Simulation summary

When Ca2Ni7P4 (calcium nickel phosphide) (space group Pmn21, orthorhombic) is calculated with DFT-PBEsol, the electrical resistivity along the a axis at 300 K is 46 μΩ cm, the resistivity ρb at T = 300 K is 130 μΩ cm and the electrical resistivity along the c axis at 300 K is 190 μΩ cm.
We ran r2SCAN and r2SCAN+rVV10 on HgBeTe2 (mercury beryllium telluride) (space group Cm, monoclinic) (remark: signs depend on the cell's orientation) and found that its EO coefficient r42 is 8.82 pm/V, its EO coefficient r11 is -7.10 pm/V, its EO coefficient r31 is 4.28 pm/V, its EO coefficient r62 is 3.93 pm/V, its EO coefficient r23 is 3.66 pm/V and its EO coefficient r21 is 3.39 pm/V.
When Bi5Ga3Cl12 (bismuth gallium chloride) (space group R-3c, rhombohedral) is calculated with r2SCAN+rVV10, the highest lattice vibrational frequency is 392 cm⁻¹, the highest Γ-point LO phonon wavenumber is 392 cm⁻¹, the phonon band centre is 143 cm⁻¹, the Debye temp. (from avg. phonon frequency) is 275 K, the largest phonon band gap is 168 cm⁻¹ and the zero-point vibrational energy is 26.7 meV atom⁻¹.
When Cd4Te3S (space group Pmm2, orthorhombic) is calculated with r2SCAN and r2SCAN+rVV10, the refractive index na (E ∥ a) is 2.676, the nb is 2.681 and the nc is 2.662.
When holes in chalcopyrite AgInSe2 is calculated with r2SCAN + SOC (remark: The undoped crystal's own electrons and holes change the coefficient by 10 μV/K or more up to 10¹⁸ per cm³ at 600 K and up to 10¹⁹ at 900 K, and the second set's often at heavier doping and lower temperature too. Those values, of which some even have their sign reversed, hang on the gap, and on giving electrons and holes the same relaxation time. r2SCAN usually makes a gap too narrow. HSE06 gives these bands a gap of 0.90 eV), the thermopower at 900 K for a doping level of 1e+18 cm⁻³ is -142 μV/K, the thermopower at 900 K for a doping level of 1e+19 cm⁻³ is 264 μV/K, the thermopower at 900 K for a doping level of 1e+20 cm⁻³ is 294 μV/K and the thermopower at 900 K for a doping level of 1e+21 cm⁻³ is 144 μV/K.
We ran r2SCAN + SOC on holes in NaSmTe2 (space group R-3m) (remark: The undoped crystal's own electrons and holes change the coefficient by 10 μV/K or more up to 10¹⁸ per cm³ at 900 K, and the second set's often at heavier doping and lower temperature too. Those values hang on the gap, and on giving electrons and holes the same relaxation time. r2SCAN usually makes a gap too narrow. In the DFT code and without spin-orbit coupling, HSE06 gives these bands a gap of 1.72 eV) and found that its maximum power factor per unit relaxation time (PF/τ) at 300 K is 6.2 ×10¹⁰ W/(m K² s), its maximum power factor per unit relaxation time (PF/τ) at 600 K is 17 ×10¹⁰ W/(m K² s) and its maximum power factor per unit relaxation time (PF/τ) at 900 K is 27 ×10¹⁰ W/(m K² s).
We ran HSE06 + SOC on holes in LaAs2P (space group Pm, monoclinic) and found that its peak τ-scaled power factor σS²/τ at 300 K under the constraint abs(S) ≥ 100 μV K⁻¹ is 9.1 ×10¹⁰ W/(m K² s).
We ran r2SCAN+rVV10 on BaLa2S4 (space group Pnma) (at 600 K) and found that its frequency at 50% cumulative lattice thermal conductivity is 41 cm⁻¹ and its frequency at 90% cumulative lattice thermal conductivity is 103 cm⁻¹.